Calculated properties

crystal	symmetry	case	theory	result
PdTeO3	P21/m	-1% biaxial strain in the (001) plane	evGW0@r²SCAN	theoretical smallest valence-to-conduction band gap at the same k-point 2.192 eV
Mg2 N2 Zn1	I4/mmm	at 4 GPa	DFT (r2SCAN)	a-axis lattice constant 3.083 Å; lattice parameter c 12.08 Å; density ρ 4.109 g/cm3; average nearest-neighbor distance 1.949 Å; shortest bond length from Zn to its first coordination sphere 1.824 Å; maximum first-shell Zn–neighbour separation r_max 1.824 Å